formula, space group, system, theory, remark, result
(0001) surface of β-Si3N4 bearing 6.0 NH2 and 6.0 NH per square nanometer, -, "band of the antisymmetric Mo-Cl stretch of Cl bonded to Mo (mixed with the skeletal bend at Mo bonded to four Cl and N; one mode per cell) at the reacting site before the step N-MoCl4* + NH3 → N-MoCl3(NH2)* + HCl (earlier: MoCl5 binds at N-H and loses Cl as HCl; one surface proton had also moved), computational cell 1.5 nm² in area", rev-vdW-DF2, "not checked against measurements; less sure, as it couples to atoms that were held", "infrared intensity (per cell, field normal to the surface) 0.6 km/mol"
amorphous form of In2O3, -, "O atom (bonded to 4 In; 3.47 Å from the defect) at interstitial H (charge -1; as a hydroxyl; nearest metals In at 2.6 Å, In at 2.7 Å, In at 2.7 Å, In at 2.7 Å and In at 2.9 Å)", r²SCAN, "such values missed their lab check; a learned potential made the glass; it may ionize in a larger cell; metals trap two of the electrons, and in HSE06 such forms are almost never as stable as charge +1", quadrupole coupling C_Q of ¹⁷O -1.40 MHz; field-gradient asymmetry η 0.73
gaseous PH(OH), -, name: hydrido(hydroxo)phosphorus, binary-encounter-Bethe (BEB) theory on G0W0 levels//ωB97X-D3(BJ), not checked against measurements, "electron-impact ionization rate coefficient (Maxwellian electrons, kT = 2 eV) 2.5e-16 m³/s; electron-impact ionization rate coefficient (Maxwellian electrons, kT = 3 eV) 1.7e-15 m³/s; electron-impact ionization rate coefficient (Maxwellian electrons, kT = 5 eV) 9.5e-15 m³/s; electron-impact ionization rate coefficient (Maxwellian electrons, kT = 10 eV) 4.5e-14 m³/s"
hydroxylated α-Al2O3(0001) surface with 15.3 bridging OH groups per nm², -, "band of the bend of OH bonded to two Al (mixed with the rock of CH3 bonded to Si; the lower in wavenumber of 2 such; 2 modes per cell) at the reacting site before the step O-H* + O-SiMe2(NMe2)* → (O)2SiMe2* + HNMe2 (earlier: SiMe2(NMe2)2 binds at O-H and loses NMe2 as HNMe2), computational cell 1.4 nm² in area", rev-vdW-DF2, such values missed their lab check in r2SCAN+rVV10, harmonic wavenumber (intensity-weighted mean) 831 cm-1
hafnium diboride, P6/mmm, "Si diffusion by exchange with a vacancy, Hf-site substitutional–vacancy pair, vacancy also on the Hf site", RPBE on r²SCAN geometries, not checked against measurements; may not be converged with the cell's size, solute-vacancy binding energy (positive if they attract) 0.90 eV
cyclo[CH(SiI3)CHCHCHCH]* on Co/Si-terminated CoSi2(110), -, -, rev-vdW-DF2, this method missed its lab check on binding energies, harmonic free energy of adsorption at 10 Pa (200 °C) -0.11 eV; harmonic free energy of adsorption at 10 Pa (300 °C) 0.23 eV; harmonic free energy of adsorption at 10 Pa (400 °C) 0.57 eV
e⁻ + PtF(acetylacetonate) → PtF + rearranged acetylacetonate⁺ + 2 e⁻ in the gas phase, -, acac: acetylacetonato, PBE0-D3(BJ)//ωB97X-D3(BJ), not checked against measurements, thermochemical threshold energy at 0 K 12.20 eV
amorphous indium gallium zinc oxide with an atomic ratio of In:Ga:Zn = 5:1:6, -, "O atom (bonded to 2 In and 1 Zn; 2.95 Å from the defect) at interstitial H (charge +1; as a hydroxyl; nearest metals Zn at 2.5 Å, Zn at 2.5 Å, Zn at 2.5 Å, Zn at 2.6 Å and Zn at 2.8 Å)", LAK on r²SCAN geometries, "such values missed their lab check; a learned potential made the glass; includes a lasting rearrangement of the glass; the sign means little, as η is near 1", quadrupole coupling C_Q of ¹⁷O -4.28 MHz
hexagonal boron nitride, -, "defect pair of a B antisite on the N site and H in an interstitial position, at the measured lattice, charge 0, spin 1/2, about Cs symmetry, nucleus: N with 3 B at 1.43 to 1.46 Å, 2.55 Å from the atom with the most spin, mean of 2 alike", PBEsol on HSE06 geometries, -, isotropic ¹⁴N hyperfine coupling a 3.34 MHz; axial ¹⁴N hyperfine coupling b (A∥ = a + 2b) 1.51 MHz; quadrupole coupling eQVzz/h of ¹⁴N -0.59 MHz; net spin on the atom (in its Voronoi cell) 0.026 electrons
amorphous indium-zinc oxide (1:2 In:Zn), -, "O atom (bonded to 2 In and 2 Zn; 2.52 Å from the defect) at an O vacancy with one H 2.4 Å away (charge -1; as H on metal; the missing O was bonded to 2 In and 2 Zn; the metals nearest to the vacant site are In at 1.8 Å, Zn at 2.2 Å, In at 2.4 Å, Zn at 2.4 Å and Zn at 3.5 Å)", LAK on r²SCAN geometries, "such values missed their lab check; a learned potential made the glass; it may ionize in a larger cell; metals trap two of the electrons, and in HSE06 such forms are almost never as stable as charge +1; the sign means little, as η is near 1", quadrupole coupling C_Q of ¹⁷O 2.36 MHz
amorphous gallium-zinc oxide (5:1 Ga:Zn), -, "O atom (bonded to 2 Ga and 1 Zn; 2.70 Å from the defect) at interstitial H (charge +1; as a hydroxyl; nearest metals Ga at 2.3 Å, Ga at 2.8 Å, Ga at 2.9 Å, Zn at 2.9 Å and Ga at 3.1 Å)", LAK on r²SCAN geometries, such values missed their lab check; a learned potential made the glass, quadrupole coupling C_Q of ¹⁷O 5.37 MHz
gas-phase abstraction Ir(EtCp)(CO)2 + H → Ir(cyclo[C(CHCH3)CHCHCHCH])(CO)2 + H2, -, -, ωB97X-D3(BJ), -, C-H distance (reacting bond in the first reactant) 1.10 Å; C-H Mayer bond order (reacting bond in the first reactant) 0.94; Hirshfeld charge on the Ir in the first reactant 0.04 e; Hirshfeld charge on the C at the reaction site in the first reactant -0.07 e
a free-standing (001) film of 6 cation layers cut from polar orthorhombic (Pca21) ZrO2, -, "polar axis c, 1×2 cell, with 2 × (OH⁻ added on the positive face and H⁺ added on the negative face), doped with 1 Y for Zr and 1 interstitial H per 53 Å² cell, dopants in the outermost cation layer at the polarization's negative face", LDA on r²SCAN+rVV10 geometries, not checked against measurements; sensitive to the arrangement of H, change on doping in the vacuum-level step (polarization's positive face minus polarization's negative face) 0.00 eV
a free-standing (101) film of 5 cation layers cut from tetragonal (P42/nmc) Hf0.5Zr0.5O2, -, "indexed on a 3.6 × 3.6 × 5.2 Å cell, Hf and Zr in alternate planes, with 1 H2O taken up on each face per 45 Å² cell", PBEsol on r²SCAN+rVV10 geometries, the same calculation in r2SCAN+rVV10 missed its lab check; the bare film is only metastable, "energy change from the bare film (per H2O taken up, negative if favorable) -1.670 eV"
addition MoOCl4(g) + HCOOH(g) → Mo(HCOO)(OH)Cl4(g), -, -, ωB97X-D3(BJ), "a species has a lower, rearranged form", "H-O distance (broken bond, in the product) 6.19 Å; H-O Mayer bond order (broken bond, in the product) 0.00; Mo-O distance (new bond in the product) 1.84 Å; Mo-O Mayer bond order (new bond in the product) 1.09; H-O distance (new bond in the product) 0.97 Å; H-O Mayer bond order (new bond in the product) 0.92"
α-quartz SiO2, P3221, "Zr on Si's site next to interstitial Li, charge 0, spin 1/2, about C2 symmetry, nucleus: O with 2 Si at 1.62 Å, 3.51 Å from the atom with the most spin, mean of 2 alike", r²SCAN on HSE06 geometries, -, quadrupole coupling eQVzz/h of ¹⁷O -5.22 MHz; net spin on the atom (in its Voronoi cell) 0.007 electrons